| Compound | Symmetry | System | Theory | Result |
|---|---|---|---|---|
| tetragonal Pt4Ni3Ga | I4/mmm | (100)-oriented surface, slab thickness = 5.8 Å | PET-OMat-S (machine-learned potential) | surface energy 1.92 J/m^2 |
| Ti2Nb2C3 | C2/m | (001) surface, 10.5 Å film | r2SCAN+SOC | E_vac − E_F 3.40 eV |
| rhombohedral Ti3VTe6 | R-3 | neutral vacant titanium site (Va_Ti) (6-fold site), pure-element reservoirs, 30-atom supercell | PBEsol | formation enthalpy 2.05 eV |
| tetragonal Ca2MgAu | P4/mmm | neutral vacant magnesium site (Va_Mg), pure-element reservoirs, 32-atom supercell | PBEsol | formation enthalpy 0.67 eV |